Relaxed structures from a DFT study of Fe on In's site at the In core of the 90° Shockley partial in InP (F-43m)

They can include metastable forms and reference structures, such as a clean host or a free molecule. Learned potentials proposed many of the starting structures, and made any amorphous part.

The defect in the dipole's cell (FeIn287P288, net moment 5 μB), relaxed in r2SCAN:
576
Lattice="20.4103 -20.5032 0.021 22.9027 20.5032 -0.0398 0 0 16.707" pbc="T T T"
P 11.417 -10.664 0.023
P 21.138 -7.263 0.002
P 28.303 -7.269 0.001
In 8.958 -6.372 0.017
In 23.548 -6.402 0
In 30.703 -6.435 0.023
P 30.782 -3.867 0.009
P 37.694 -3.931 -0.001
P 8.863 -3.825 0.017
P 23.695 -3.839 -0.004
In 3.97 -2.969 0.007
In 18.927 -2.986 -0.004
P 19.355 -0.451 -0.008
In 1.118 0.431 0
Fe 8.201 0.432 0.047
P 36.878 2.937 -0.007
P 22.068 2.99 -0.011
In 17.36 3.889 -0.005
In 24.485 3.867 -0.013
P 17.434 6.435 0.004
P 24.598 6.423 -0.006
P 31.883 6.363 0.039
In 19.825 7.278 -0.005
In 27.018 7.27 0
In 34.307 7.256 -0.006
P 12.643 9.777 -0.014
P 19.84 9.83 0.003
P 27.053 9.832 -0.006
In 15.036 10.618 0.032
In 22.236 10.694 -0.009
In 29.472 10.691 0.008
P 22.187 13.252 -0.015
P 29.443 13.254 -0.015
In 17.39 14.023 -0.004
In 24.592 14.109 -0.021
In 19.64 17.494 -0.031
P 3.541 -0.436 0.059
In 31.866 3.784 0.113
P 15.005 13.169 0.088
In 14.495 0.582 0.174
In 33.185 -3.089 0.288
P 33.933 -0.616 0.902
In 11.977 0.584 1.452
P 36.007 -0.629 1.743
P 12.746 -3.709 1.926
In 12.67 -6.289 2.028
P 30.051 -0.498 2.006
In 25.384 0.446 1.991
In 40.853 0.45 2.039
P 11.416 3.037 2.016
In 6.775 3.863 1.998
In 13.776 3.938 2.049
In 9.063 7.273 2.026
In 23.229 17.514 2.048
P 22.847 20.06 2.043
P 17.625 -17.505 2.089
In 20.038 -16.647 2.094
P 19.913 -14.093 2.092
P 27.088 -14.086 2.056
In 15.03 -13.262 2.098
In 22.321 -13.242 2.09
P 15.036 -10.683 2.093
P 22.286 -10.685 2.088
P 29.448 -10.687 2.076
In 31.857 -9.906 2.087
In 10.216 -9.76 2.118
In 17.464 -9.822 2.095
In 24.687 -9.826 2.088
P 31.845 -7.366 2.092
P 17.518 -7.255 2.099
P 24.722 -7.27 2.086
P 10.233 -7.176 2.106
In 19.945 -6.404 2.092
In 27.121 -6.425 2.085
P 27.228 -3.865 2.076
P 5.242 -3.792 2.103
P 20.098 -3.843 2.096
In 36.515 -3.142 2.102
In 22.523 -2.969 2.079
In 29.623 -3.041 2.094
In 7.665 -2.864 2.113
In 15.271 -2.924 2.057
P 15.868 -0.43 2.103
P 22.943 -0.428 2.058
P 7.325 -0.309 2.106
In 4.836 0.43 2.098
In 18.25 0.427 2.099
P 4.4 2.972 2.065
P 18.498 2.982 2.082
P 25.706 2.994 2.062
In 35.545 3.723 2.08
In 28.161 3.827 2.073
In 20.892 3.854 2.082
P 35.507 6.321 2.069
P 21.003 6.411 2.085
P 28.242 6.395 2.082
P 13.836 6.471 2.081
In 30.676 7.244 2.132
In 16.24 7.259 2.092
In 23.403 7.284 2.084
P 16.244 9.806 2.115
P 23.439 9.844 2.082
P 30.706 9.825 2.096
In 18.634 10.661 2.093
In 25.85 10.708 2.082
P 18.587 13.214 2.094
P 25.822 13.271 2.071
In 20.973 14.087 2.076
In 28.239 14.147 2.076
P 20.841 16.644 2.057
In 34.225 -6.543 2.222
P 33.033 2.886 2.251
P 34.167 -4.004 2.409
In 32.353 0.417 2.651
P 12.302 -0.416 3.848
In 28.83 0.429 4.039
In 37.088 0.429 3.993
In 11.638 -2.881 4.09
P 3.568 -0.437 4.148
P 26.445 -0.439 4.13
P 39.568 -0.436 4.056
In 1.156 0.435 4.14
P 14.917 2.976 4.121
P 36.85 2.972 4.15
P 7.868 3.101 4.136
In 39.29 3.841 4.13
In 10.257 3.936 4.114
P 10.253 6.479 4.119
P 24.445 16.655 4.14
In 19.64 17.527 4.133
P 21.233 -17.519 4.178
In 23.636 -16.664 4.176
P 16.276 -14.102 4.18
P 23.508 -14.11 4.176
In 25.908 -13.268 4.163
In 18.698 -13.246 4.179
P 11.422 -10.677 4.197
P 18.677 -10.686 4.178
P 25.857 -10.712 4.171
In 28.25 -9.877 4.168
In 13.834 -9.762 4.172
In 21.092 -9.831 4.176
P 21.141 -7.272 4.175
P 28.249 -7.334 4.174
P 13.86 -7.177 4.15
In 30.661 -6.597 4.187
In 16.311 -6.361 4.182
In 23.546 -6.405 4.172
In 9.028 -6.222 4.189
P 30.642 -4.072 4.166
P 37.705 -3.904 4.204
P 16.428 -3.797 4.187
P 23.687 -3.848 4.166
P 9.06 -3.613 4.188
In 3.947 -2.981 4.179
In 18.896 -2.965 4.177
In 26.092 -2.987 4.162
P 19.344 -0.431 4.226
In 14.695 0.406 4.192
In 21.778 0.436 4.172
P 29.356 2.949 4.183
P 22.082 2.987 4.164
In 17.306 3.832 4.164
In 24.499 3.858 4.154
P 17.405 6.39 4.18
P 24.614 6.421 4.164
P 31.879 6.354 4.244
In 34.31 7.24 4.165
In 12.65 7.285 4.169
In 19.8 7.25 4.172
In 27.033 7.284 4.166
P 12.64 9.825 4.174
P 19.828 9.807 4.177
P 27.08 9.854 4.164
In 15.049 10.611 4.211
In 22.223 10.68 4.17
In 29.502 10.739 4.174
P 22.178 13.238 4.163
P 29.511 13.321 4.158
In 17.395 14.043 4.188
In 24.581 14.099 4.156
In 8.351 0.579 4.334
In 31.85 3.775 4.333
P 15.027 13.152 4.264
In 32.928 -3.126 4.489
P 32.255 -0.635 5.129
In 10.825 0.588 5.646
P 30.175 -0.632 5.949
P 36.127 -0.5 6.139
In 40.828 0.434 6.144
In 29.584 -3.127 6.239
In 25.353 0.46 6.245
P 11.424 3.034 6.176
In 20.885 3.84 6.249
In 13.813 3.856 6.224
In 28.126 3.857 6.244
P 13.832 6.413 6.239
In 9.065 7.274 6.22
P 25.804 13.245 6.243
In 20.974 14.096 6.248
In 28.218 14.109 6.24
P 20.837 16.656 6.225
In 23.227 17.525 6.225
P 22.862 20.076 6.184
P 17.602 -17.516 6.261
In 20.023 -16.662 6.264
P 19.904 -14.104 6.269
P 27.082 -14.072 6.273
In 22.314 -13.253 6.266
In 15.073 -13.219 6.269
P 15.052 -10.652 6.257
P 22.278 -10.694 6.266
P 29.449 -10.682 6.261
In 31.853 -9.88 6.288
In 10.216 -9.758 6.281
In 17.48 -9.812 6.264
In 24.68 -9.838 6.256
P 17.529 -7.252 6.256
P 24.709 -7.282 6.262
P 31.845 -7.339 6.299
P 10.229 -7.171 6.275
In 27.11 -6.453 6.265
In 19.954 -6.403 6.261
In 12.67 -6.296 6.264
P 27.192 -3.898 6.262
P 5.203 -3.842 6.261
P 20.105 -3.847 6.254
P 12.739 -3.712 6.269
In 22.528 -2.977 6.257
In 36.509 -3.049 6.276
In 7.613 -2.916 6.26
In 15.245 -2.91 6.299
P 6.996 -0.428 6.296
P 22.946 -0.437 6.258
In 4.626 0.423 6.29
In 18.109 0.432 6.306
P 4.378 2.98 6.257
P 18.479 2.977 6.255
P 25.687 3.005 6.253
In 35.639 3.847 6.28
In 6.752 3.881 6.255
P 20.998 6.401 6.258
P 28.232 6.417 6.262
P 35.557 6.407 6.256
In 16.227 7.244 6.271
In 23.401 7.268 6.251
In 30.663 7.271 6.307
P 16.241 9.794 6.297
P 23.433 9.828 6.256
P 30.701 9.844 6.27
In 18.634 10.648 6.265
In 25.844 10.685 6.252
P 18.595 13.2 6.266
In 34.237 -6.531 6.368
P 15.646 -0.373 6.413
P 33.219 2.941 6.433
P 34.192 -3.986 6.486
In 33.846 0.465 6.823
P 10.57 -0.433 8.029
In 29.127 0.437 8.192
In 37.368 0.405 8.171
In 25.895 -13.206 8.346
P 25.874 -10.657 8.35
In 28.278 -9.824 8.347
P 13.893 -7.225 8.329
In 16.334 -6.393 8.349
P 16.483 -3.84 8.344
P 23.695 -3.84 8.348
In 18.928 -2.985 8.349
In 26.101 -2.961 8.343
In 11.268 -2.9 8.26
P 19.356 -0.45 8.343
P 39.757 -0.45 8.282
P 26.64 -0.432 8.259
In 21.761 0.441 8.328
P 36.881 2.937 8.347
P 7.928 2.98 8.325
P 22.068 2.99 8.343
P 29.39 2.978 8.311
P 14.995 3.104 8.336
In 10.287 3.893 8.274
In 17.371 3.898 8.348
In 24.485 3.866 8.34
In 39.296 3.855 8.325
P 10.252 6.44 8.301
P 24.598 6.422 8.347
In 12.653 7.248 8.326
In 19.83 7.282 8.349
In 34.306 7.259 8.347
P 12.648 9.79 8.34
P 27.053 9.829 8.348
In 22.236 10.694 8.344
P 22.184 13.252 8.338
P 29.441 13.251 8.338
In 17.394 14.026 8.35
In 24.588 14.107 8.332
P 24.456 16.663 8.315
In 19.643 17.496 8.322
P 21.216 -17.521 8.357
In 23.613 -16.658 8.36
P 16.281 -14.089 8.362
P 23.51 -14.099 8.356
In 18.704 -13.238 8.361
P 11.415 -10.66 8.377
P 18.676 -10.676 8.358
In 13.842 -9.795 8.353
In 21.092 -9.824 8.355
P 21.138 -7.263 8.355
P 28.304 -7.268 8.355
In 8.951 -6.361 8.369
In 23.549 -6.404 8.353
In 30.703 -6.434 8.377
P 30.783 -3.866 8.363
P 37.697 -3.928 8.353
P 8.85 -3.807 8.367
In 3.966 -2.979 8.358
P 3.533 -0.442 8.413
In 1.11 0.428 8.354
In 8.181 0.407 8.383
P 17.439 6.442 8.358
P 31.882 6.364 8.393
In 27.018 7.269 8.354
P 19.841 9.833 8.357
In 15.042 10.625 8.385
In 29.472 10.689 8.361
P 15.008 13.175 8.441
In 31.866 3.784 8.467
In 33.186 -3.088 8.642
In 14.536 0.592 8.553
P 33.935 -0.616 9.256
In 12.044 0.598 9.825
P 36.009 -0.628 10.096
P 12.751 -3.712 10.283
In 25.385 0.446 10.344
P 17.627 -17.506 10.445
P 19.915 -14.095 10.447
P 27.082 -14.065 10.421
In 22.322 -13.242 10.446
P 15.035 -10.681 10.448
P 22.287 -10.685 10.442
P 29.448 -10.684 10.431
In 31.858 -9.902 10.442
In 17.465 -9.822 10.448
In 24.688 -9.828 10.445
P 31.845 -7.363 10.447
P 24.722 -7.271 10.44
In 19.944 -6.404 10.445
In 27.121 -6.425 10.439
In 12.672 -6.29 10.385
P 27.228 -3.865 10.429
P 20.098 -3.843 10.449
In 22.523 -2.969 10.432
In 29.623 -3.041 10.447
In 15.279 -2.928 10.411
P 30.051 -0.498 10.359
P 22.944 -0.427 10.41
In 40.861 0.449 10.398
P 4.387 2.977 10.422
P 11.42 3.043 10.365
P 18.502 2.982 10.437
P 25.707 2.994 10.416
In 35.546 3.724 10.433
In 28.161 3.828 10.426
In 6.752 3.891 10.39
In 13.782 3.943 10.401
In 20.895 3.854 10.437
P 35.508 6.321 10.422
P 21.003 6.411 10.439
P 28.242 6.395 10.436
P 13.839 6.476 10.435
In 9.064 7.276 10.385
In 16.244 7.263 10.446
In 23.403 7.282 10.438
P 23.436 9.841 10.436
In 18.636 10.663 10.447
In 25.847 10.701 10.435
P 18.588 13.216 10.448
P 25.812 13.262 10.425
In 20.974 14.089 10.43
In 28.228 14.13 10.43
P 20.842 16.645 10.412
In 23.231 17.515 10.404
P 22.859 20.063 10.411
In 20.04 -16.649 10.451
In 15.031 -13.262 10.452
In 10.214 -9.753 10.471
P 17.517 -7.256 10.452
P 10.229 -7.165 10.46
P 5.222 -3.815 10.459
In 36.516 -3.142 10.457
In 7.645 -2.914 10.496
P 15.899 -0.441 10.472
In 4.776 0.432 10.479
In 18.272 0.426 10.461
In 30.676 7.245 10.486
P 16.246 9.809 10.469
P 30.706 9.827 10.45
In 34.226 -6.542 10.576
P 7.225 -0.378 10.608
P 33.034 2.886 10.604
P 34.168 -4.002 10.763
In 32.354 0.417 11.004
P 12.297 -0.406 12.229
In 37.088 0.429 12.346
In 11.639 -2.875 12.44
P 39.568 -0.437 12.41
In 28.83 0.429 12.392
P 21.235 -17.519 12.538
In 23.637 -16.662 12.542
P 16.276 -14.102 12.534
P 23.508 -14.108 12.535
In 25.907 -13.266 12.534
In 18.698 -13.246 12.533
P 11.422 -10.676 12.547
P 18.677 -10.686 12.531
P 25.856 -10.71 12.531
In 28.251 -9.877 12.524
In 13.834 -9.759 12.528
In 21.092 -9.831 12.53
P 21.141 -7.272 12.528
P 28.249 -7.334 12.528
P 13.858 -7.173 12.509
In 30.661 -6.596 12.541
In 16.312 -6.363 12.536
In 23.546 -6.405 12.525
P 30.642 -4.071 12.52
P 16.431 -3.801 12.543
P 23.687 -3.848 12.52
In 3.948 -2.982 12.54
In 18.898 -2.965 12.532
In 26.091 -2.986 12.515
P 26.445 -0.439 12.483
In 1.162 0.435 12.52
In 14.701 0.4 12.544
In 21.788 0.436 12.53
P 29.356 2.949 12.537
P 14.916 2.972 12.474
P 22.084 2.988 12.519
P 36.85 2.972 12.503
P 7.867 3.095 12.502
In 17.305 3.83 12.516
In 39.291 3.841 12.484
In 10.258 3.928 12.466
In 24.501 3.859 12.509
P 17.405 6.39 12.534
P 24.615 6.422 12.519
P 10.253 6.472 12.475
In 34.31 7.24 12.517
In 12.648 7.284 12.522
In 19.8 7.25 12.526
In 27.034 7.285 12.521
P 12.639 9.824 12.528
P 19.828 9.807 12.531
P 27.081 9.855 12.519
In 22.223 10.68 12.525
In 29.503 10.74 12.53
P 22.179 13.239 12.518
P 29.511 13.322 12.513
In 17.394 14.042 12.543
In 24.581 14.1 12.512
P 24.445 16.656 12.497
In 19.641 17.527 12.488
In 9.029 -6.219 12.553
P 37.706 -3.904 12.558
P 9.061 -3.609 12.564
P 3.578 -0.437 12.554
P 19.358 -0.433 12.588
P 31.879 6.355 12.597
In 15.048 10.611 12.565
P 15.027 13.151 12.618
In 8.342 0.575 12.746
In 31.849 3.775 12.686
In 32.928 -3.126 12.843
P 32.253 -0.636 13.482
In 10.812 0.582 14.043
P 30.175 -0.632 14.303
P 36.124 -0.501 14.491
In 40.823 0.435 14.5
P 11.419 3.029 14.534
P 22.854 20.075 14.548
P 17.602 -17.516 14.616
In 20.022 -16.66 14.621
P 19.902 -14.103 14.624
P 27.088 -14.089 14.637
In 22.312 -13.252 14.623
In 15.072 -13.218 14.622
P 15.052 -10.652 14.61
P 22.277 -10.693 14.621
P 29.449 -10.687 14.615
In 31.852 -9.883 14.643
In 10.219 -9.763 14.634
In 17.48 -9.812 14.618
In 24.678 -9.834 14.613
P 17.53 -7.253 14.61
P 24.708 -7.279 14.616
P 10.234 -7.177 14.63
In 27.109 -6.453 14.619
In 19.955 -6.403 14.615
In 12.668 -6.285 14.623
P 27.191 -3.898 14.615
P 5.223 -3.817 14.618
P 20.106 -3.848 14.609
P 12.735 -3.696 14.628
In 29.584 -3.127 14.593
In 22.529 -2.977 14.611
In 36.507 -3.05 14.63
P 22.951 -0.438 14.617
In 25.357 0.461 14.6
P 4.392 2.982 14.616
P 18.477 2.978 14.609
P 25.688 3.005 14.608
In 20.884 3.841 14.603
In 35.638 3.847 14.633
In 6.779 3.858 14.647
In 13.808 3.852 14.575
In 28.127 3.858 14.599
P 13.828 6.408 14.592
P 20.999 6.402 14.612
P 28.232 6.418 14.617
P 35.556 6.407 14.608
In 16.223 7.241 14.624
In 9.065 7.269 14.577
In 23.402 7.272 14.605
P 23.437 9.833 14.609
P 30.702 9.845 14.625
In 18.632 10.646 14.62
In 25.849 10.694 14.606
P 18.594 13.198 14.62
P 25.814 13.256 14.598
In 20.973 14.095 14.603
In 28.231 14.128 14.595
P 20.837 16.654 14.58
In 23.227 17.525 14.583
P 31.845 -7.341 14.654
In 34.236 -6.533 14.722
In 7.633 -2.873 14.65
In 15.245 -2.911 14.653
In 4.693 0.43 14.676
In 18.113 0.432 14.661
In 30.663 7.271 14.661
P 16.239 9.791 14.651
P 34.191 -3.988 14.839
P 15.65 -0.375 14.766
P 33.218 2.941 14.786
P 7.099 -0.362 14.854
In 33.844 0.465 15.176
P 10.391 -0.424 16.423
In 29.128 0.436 16.546
In 37.362 0.405 16.524
In 11.261 -2.868 16.618
P 39.748 -0.453 16.634
P 26.641 -0.432 16.615
In 10.256 3.858 16.632
P 21.221 -17.519 16.711
In 23.621 -16.66 16.716
P 16.279 -14.089 16.715
P 23.511 -14.1 16.71
In 18.701 -13.237 16.714
In 25.898 -13.209 16.7
P 18.675 -10.675 16.712
P 25.874 -10.659 16.703
In 13.843 -9.794 16.706
In 21.091 -9.823 16.709
In 28.277 -9.825 16.7
P 13.894 -7.224 16.682
In 16.335 -6.392 16.704
P 16.482 -3.838 16.7
In 26.102 -2.961 16.697
In 21.76 0.441 16.684
P 7.939 2.819 16.678
P 29.39 2.978 16.665
P 14.98 3.093 16.69
In 39.293 3.855 16.678
P 10.242 6.414 16.655
In 12.643 7.231 16.679
P 24.461 16.665 16.669
